Simulation summary

## trigonal Ta3MoN2 [P3m1], C at the N position (C_N) (next to 6 Ta), 1 out of 8
PBEsol+DMFT results
largest lasting moment of a d shell in the paramagnet: 0.120 μB
largest instantaneous moment of a d shell: 1.777 μB

## ScMnAlS4 [Imma], neutral Sc vacancy, 28-atom cell
PBEsol+DMFT results
largest lasting moment of a d shell in the paramagnet: 4.323 μB
largest instantaneous moment of a d shell: 4.406 μB

## tetragonal CaMnNiP2 [I-4m2]
PBEsol+DMFT results
largest lasting moment of a d shell in the paramagnet: 0.856 μB
largest instantaneous moment of a d shell: 2.075 μB
mass enhancement of the quasiparticles: 1.671

## CaMg4Ir [Pmma], Mn substituting for Ir, 1 in 4
PBEsol+DMFT results
largest lasting moment of a d shell in the paramagnet: 3.167 μB
largest instantaneous moment of a d shell: 3.300 μB

## L12 Fe3Ga [Pm-3m], Co substituting for Fe, 1 in 24
PBEsol+DMFT results
largest lasting moment of a d shell in the paramagnet: 1.708 μB
largest instantaneous moment of a d shell: 2.280 μB

## cubic TiCoPdGa [F-43m]
PBEsol+DMFT results
largest lasting moment of a d shell in the paramagnet: 0.638 μB
largest instantaneous moment of a d shell: 1.578 μB

## rhombohedral Cr2TiHf2N5 [R-3m], neutral Cr antisite on the Ti site (Cr_Ti), 40-atom supercell
PBEsol+DMFT results
largest lasting moment of a d shell in the paramagnet: 2.698 μB
largest instantaneous moment of a d shell: 2.991 μB

## trigonal Ba5Cr5O14 [P-3m1], Ta at the Cr position (Ta_Cr) (site 3 of 3), 1 out of 5
PBEsol+DMFT results
remark: not the ground state
largest lasting moment of a d shell in the paramagnet: 2.884 μB
largest instantaneous moment of a d shell: 3.035 μB

## WPt6Cu [P4/mmm], Pd substituting for Pt (next to 4 Cu and 8 Pt), 1 in 24
PBEsol+DMFT results
largest lasting moment of a d shell in the paramagnet: 0.045 μB
largest instantaneous moment of a d shell: 0.740 μB

## tetragonal AgAlTe2 [I-42d], Cr at the Ag position (Cr_Ag), 1 out of 8
PBEsol+DMFT results
largest lasting moment of a d shell in the paramagnet: 4.771 μB
largest instantaneous moment of a d shell: 4.796 μB

## chalcopyrite-type ZnSnSb2, vanadium at the Sn position, 10% V substitution
PBEsol+DMFT results
largest lasting moment of a d shell in the paramagnet: 3.125 μB
largest instantaneous moment of a d shell: 3.405 μB

## CoPdNi2 [P-6m2]
PBEsol+DMFT results
largest lasting moment of a d shell in the paramagnet: 1.203 μB
largest instantaneous moment of a d shell: 1.754 μB
mass enhancement of the quasiparticles: 2.609

## trigonal W2CrSe4Te2 [P3m1], N at the Se position (N_Se) (site 1 of 4), 1 out of 16
PBEsol+DMFT results
largest lasting moment of a d shell in the paramagnet: 3.055 μB
largest instantaneous moment of a d shell: 3.373 μB

## tetragonal MnCoGa2 [I4/mmm]
PBEsol+DMFT results
largest lasting moment of a d shell in the paramagnet: 2.597 μB
largest instantaneous moment of a d shell: 2.951 μB

## cubic Rh6SnSb [Fm-3m], neutral missing Rh atom (v_Rh), 32-atom supercell
PBEsol+DMFT results
largest lasting moment of a d shell in the paramagnet: 0.118 μB
largest instantaneous moment of a d shell: 1.249 μB

## rhombohedral CaLa2RhO6 [R-3]
PBEsol+DMFT results
largest lasting moment of a d shell in the paramagnet: 0.807 μB
largest instantaneous moment of a d shell: 1.405 μB